Calculated properties

CaMg4Cu (Pmma) by r²SCAN -> EFG Vzz (Ca) 1.39 ×10²¹ V/m², Ca quadrupolar asymmetry parameter ηQ 0.34, Ca quadrupolar coupling magnitude 1.38 MHz, highest ν_NQR(Ca) 0.291 MHz, EFG Vzz (Cu) -0.98 ×10²¹ V/m², Cu quadrupolar asymmetry parameter ηQ 0.72
Sc₄Bi₃As (Cmmm, orthorhombic) by HSE -> bandgap calculated with spin–orbit coupling (SOC) 0.00 eV
CuPtSbS₃ (P2₁2₁2₁, orthorhombic) by r²SCAN -> Sb quadrupolar coupling magnitude 280 MHz, highest ν_NQR(Sb) 80.4 MHz
Sr2SnO(PO4)2 (C2/c) by r²SCAN -> VB1–VB2 splitting 0.00 eV
Cu₂Au₃Ga (Cmmm, orthorhombic) by r²SCAN -> R(450 nm) 53 %, R(550 nm) 61 %, R(633 nm) 81 %, R(650 nm) 83 %
La₂RhPd₂ (Amm2, orthorhombic) by r²SCAN -> interband ε2 at 0.5 eV 41, interband ε2 at 0.75 eV 25, interband ε2 at 1 eV 27, interband ε2 at 1.25 eV 22, interband ε2 at 1.5 eV 21, interband ε2 at 2 eV 17
Hf₅Ga (Cmmm, orthorhombic) by r²SCAN -> R(450 nm) 50 %, R(550 nm) 53 %, R(633 nm) 60 %, R(650 nm) 61 %
Ta₃VCr₇Al (P3m1, trigonal) by r²SCAN -> R(450 nm) 62 %, R(550 nm) 60 %, R(633 nm) 59 %, R(650 nm) 59 %
Ca₃RhO₆ (R-3, rhombohedral) by r2SCAN shifted to the HSE06 gap -> zero-frequency electronic refractive index 2.54, optical dielectric constant 6.44, RI at 589 nm 3.29, Δn(λ → ∞) 0.098, Δn at 589 nm 0.209, photon energy hν at the 1 per micron onset of direct absorption 1.73 eV
ZrIrGe₂ (Immm, orthorhombic) by r²SCAN -> interband ε2 at 0.5 eV 34, interband ε2 at 0.75 eV 29, interband ε2 at 1 eV 18, interband ε2 at 1.25 eV 19, interband ε2 at 1.5 eV 20, interband ε2 at 2 eV 20
ScRh₄Ge₆ (I-42m, tetragonal) by r²SCAN -> mean Bader effective charge QB of Sc 1.67 e, mean Bader effective charge QB of Rh -0.75 e, mean Bader effective charge QB of Ge 0.22 e
NbV₈Mo₃ (P3m1, trigonal) by r²SCAN -> atomic volume 14 Å^3/atom
Sb₂O₂(CO₃) (Cm, monoclinic) by r2SCAN+rVV10 shifted to the HSE06 gap -> zero-frequency electronic refractive index 2.02, optical dielectric constant 4.06, RI at 589 nm 2.07, Δn(λ → ∞) 0.128, Δn at 589 nm 0.142, V-number 24
La₂Rh (Pnma, orthorhombic) by r²SCAN -> nearest-neighbour La–Rh distance 2.55 angstrom
ScNb₂Ga₂ (P4/mbm, tetragonal) by r²SCAN -> average volume of scandium atoms by Bader partitioning 11.6 Å³, average volume of niobium atoms by Bader partitioning 19.2 Å³, average volume of gallium atoms by Bader partitioning 19.1 Å³
PrRe₄Si₂ (Cmmm, orthorhombic) by r²SCAN -> atomic volume 17 Å^3/atom
Sr₃Pd₂Ge₄ (C2/m, monoclinic) by r²SCAN -> 400–700 nm absorption cross section per volume of a sphere in water in the small-particle limit 17 μm²/μm³, 700–1350 nm absorption cross section per volume of a sphere in water in the small-particle limit 7.3 μm²/μm³
Mg₂Zn₃Ga₈ (C2/m, monoclinic) by r²SCAN -> plasma frequency ωp 4.65 eV, RMS Fermi velocity 7.85 ×10⁵ m/s, figure of merit ρ0λ 18.9 ×10⁻¹⁶ Ω m², ħω_p,min 4.01 eV, highest plasma frequency ωp in any direction 5.33 eV, resistivity × MFP along the best axis 14.6 ×10⁻¹⁶ Ω m²
NbSe₂ (R-3m, rhombohedral) by r2SCAN+rVV10 -> interband ε2 at 3 eV 4.0, interband ε2 at 5 eV 13
NiRhPtAl (I-4m2) by r²SCAN -> average volume of nickel atoms by Bader partitioning 10.5 Å³, average volume of rhodium atoms by Bader partitioning 17.2 Å³, average volume of platinum atoms by Bader partitioning 20.4 Å³, average volume of aluminum atoms by Bader partitioning 5.1 Å³
CaIr₂Ga₃ (Cmcm, orthorhombic) by r²SCAN -> plasma frequency ωp 3.72 eV, RMS Fermi velocity 4.80 ×10⁵ m/s, figure of merit ρ0λ 19.3 ×10⁻¹⁶ Ω m², ħω_p,min 3.50 eV, highest plasma frequency ωp in any direction 3.99 eV, resistivity × MFP along the best axis 16.6 ×10⁻¹⁶ Ω m²
Y₄Mg₅In (C2/m, monoclinic) by r²SCAN -> computed E_gap 0.0 eV
Pd(AsF6)2 (P-1) by r2SCAN+rVV10 -> nearest-neighbour As–F distance 1.68 angstrom, nearest-neighbour Pd–F distance 2.00 angstrom
AgCd₃Hf₃F₂₀ (P6₃/m, hexagonal) by r²SCAN -> electron effective mass along [001] 0.37 mₑ